Calculated properties

crystal & symmetry & case & method & Epl of the lowest plasmon mode (best-conducting or average polarization) [eV] \\
\hline
lead yttrium manganese telluride (PbY2Mn3Te14) & P4mm & wavelength: 633, thickness: 10 & r²SCAN+rVV10, for the best-conducting or the mean polarisation & 2.16 \\